Simulation summary

| compound | functional | remark | VBO (RbDyO₂ − SiC₂N₄) [eV] | CBO (RbDyO₂ − SiC₂N₄) [eV] |
|---|---|---|---|---|
| RbDyO₂(0001)/SiC₂N₄(110) interface | r2SCAN+rVV10 with HSE06 band edges | 4f levels left out | 1.65 | 1.13 |